DFT results

| compound | space group | case | method | result |
|---|---|---|---|---|
| TiHf₂TaSi₄ | Pmmm | -1.5% [100] uniaxial strain | r2SCAN meta-GGA | largest Hf–ligand distance in the first coordination shell 3.052 Å; average Poisson strain 0.461 % |
| Hf2Ga3 | Cmcm | +1.5% uniaxial strain along [010] | DFT (PBEsol) | largest Hf–ligand distance in the first coordination shell 3.119 Å; average Poisson strain -0.457 % |
| Hf7AlC2N2 | Pmm2 | - | r2SCAN meta-GGA | largest Hf–ligand distance in the first coordination shell 2.387 Å |
| Ca₄HfPtO₈ | P2/m | (010)-plane biaxial strain: -3% | r2SCAN meta-GGA | largest Hf–ligand distance in the first coordination shell 2.120 Å; (010) out-of-plane strain 1.676 % |
| Hf2Zr2Se7Te | Pm | +1.5% uniaxial strain along [100] | HSE06+D3 | largest Hf–ligand distance in the first coordination shell 2.874 Å; average Poisson strain -0.270 % |
| Hf₂TiO₅ | Cmc2₁ | - | r2SCAN meta-GGA | largest Hf–ligand distance in the first coordination shell 2.232 Å |
| HfTi₄N | C2/c | (010)-plane biaxial strain: +3.6% | r2SCAN meta-GGA | largest Hf–ligand distance in the first coordination shell 3.243 Å; (010) out-of-plane strain -3.133 % |
| HfNbTaTiC₄ | P1̄ | (100)-plane biaxial strain: -2.4% | r2SCAN meta-GGA | largest Hf–ligand distance in the first coordination shell 2.256 Å; (100) out-of-plane strain 1.368 % |
| HfCoGe | Pnma | +1.5% [010] uniaxial strain | r2SCAN meta-GGA | largest Hf–ligand distance in the first coordination shell 3.479 Å; average Poisson strain -0.484 % |
| Hf₃ZrPd₄Ge₄ | Pm | (001)-plane biaxial strain: -1% | r2SCAN meta-GGA | largest Hf–ligand distance in the first coordination shell 3.485 Å; (001) out-of-plane strain 0.786 % |
| AlWTiHf₂N₅ | Imm2 | -1% [010] uniaxial strain | r2SCAN meta-GGA | largest Hf–ligand distance in the first coordination shell 2.306 Å; average Poisson strain 0.213 % |
| Hf₆Co₄Cu₅Au | Amm2 | -0.8% [001] uniaxial strain | r2SCAN meta-GGA | largest Hf–ligand distance in the first coordination shell 2.592 Å; average Poisson strain 0.263 % |